According to PBEsol ΔSCF on r2SCAN+rVV10 geometries, a surface O atom (bonded to Si, and to Hf of the adsorbate; 0.4 Å below the adsorbate-free surface's top heavy atom) beside the adsorbed product of the step O-Hf(OiPr)3* + H2O → O-Hf(OH)(OiPr)2* + iPrOH (earlier: Hf(OiPr)4 monomer binds at O-H and loses OiPr as iPrOH) on low-cristobalite SiO2 (101) facet terminated by single silanols at 4.9/nm² (coverage 0.61 per nm²) (remark: its lab check passed, but had no case like this; the product may have lower forms) has a BE(O 1s) relative to E_vac of the surface prior to adsorption (single-line experimental calibration) of 536.99 eV and an EB(O 1s) − EB(substrate O 1s) of -0.95 eV.

At the PBEsol ΔSCF on r2SCAN+rVV10 geometries level, a surface O atom (bonded to Hf, and to Hf of the adsorbate; accepting an H bond from O; level with the adsorbate-free surface's top heavy atom) beside the adsorbed product of the step O-H* + Hf(NEt2)4 → O-Hf(NEt2)3* + HNEt2 on hydroxylated m-HfO2(-111) with terminal and bridging OH coverages of 2.3 and 2.3 nm⁻² (coverage 0.76 per nm²) (remark: its lab check passed, but had no case like this; the product may have lower forms) shows a BE(O 1s) relative to E_vac of the surface prior to adsorption (single-line experimental calibration) of 534.96 eV and an EB(O 1s) − EB(substrate O 1s) of -0.39 eV.

At the PBEsol ΔSCF on r2SCAN+rVV10 geometries level, a surface O atom (bonded to 2 Al, and to Si of the adsorbate; 0.2 Å above the adsorbate-free surface's top heavy atom) beside reacted SiH3(NiPr2) (split into C6H16NSi (on Al and O) and H (on Al)) on bare α-Al2O3(0001) (coverage 0.73 per nm²) (remark: its lab check passed, but had no case like this; other products may be lower) shows a BE(O 1s) relative to E_vac of the surface prior to adsorption (single-line experimental calibration) of 537.31 eV and an EB(O 1s) − EB(substrate O 1s) of 1.84 eV.